Calculated properties

When AlCaSr [P4/nmm, tetragonal] (lattice parameters set to SrCaZn values) is calculated with DFT-PBEsol (remark: without LO-TO splitting), the top zone-centre optical mode is 216 cm^-1.

We ran DFT-PBEsol on SrBaAsI [R3m, rhombohedral] (+1.6% (11-20) biaxial strain) (remark: without LO-TO splitting) and found that its top zone-centre optical mode is 146 cm^-1.

We ran DFT-HSE06 on fluorite-type PtAl2 [Fm-3m] (remark: without LO-TO splitting) and found that its top zone-centre optical mode is 296 cm^-1.

We ran HISS on PdTa [P4/nmm, tetragonal] ((001) plane strained biaxially by +3%, remaining dimensions unchanged) (remark: without LO-TO splitting) and found that its top zone-centre optical mode is 192 cm^-1.

We ran DFT-r2SCAN on scandium orthoaluminate (ScAlO3) [Pmc2_1, orthorhombic] (remark: without LO-TO splitting) and found that its top zone-centre optical mode is 884 cm^-1.

We ran SevenNet-0 (machine-learned potential) on CaPt6B2 [P6/mmm] (remark: without LO-TO splitting) and found that its top zone-centre optical mode is 565 cm^-1.

We ran PET-OMAD-S (machine-learned potential) on 4H-elemental silver (+1% (0001) biaxial strain) (remark: without LO-TO splitting) and found that its top zone-centre optical mode is 176 cm^-1.

When InAgCu4 [Cmmm, orthorhombic] is calculated with DFT-HSE06 (remark: without LO-TO splitting), the top zone-centre optical mode is 200 cm^-1.

We ran PET-OMat-S (machine-learned potential) on Zn2CdMg2S5 [R3m, rhombohedral] (remark: without LO-TO splitting) and found that its top zone-centre optical mode is 387 cm^-1.

We ran vdW-DF2 on Cu3HfS4 [P-43m, cubic] (lattice parameters set to HfAg3S4 values) (remark: without LO-TO splitting) and found that its top zone-centre optical mode is 359 cm^-1.

When LuCuSe2 [P3m1, trigonal] is calculated with DFT-r2SCAN (remark: without LO-TO splitting), the top zone-centre optical mode is 229 cm^-1.

We ran DFT-r2SCAN on Hf2GaSb3 [P-4m2] (at 6 GPa) (remark: without LO-TO splitting) and found that its top zone-centre optical mode is 215 cm^-1.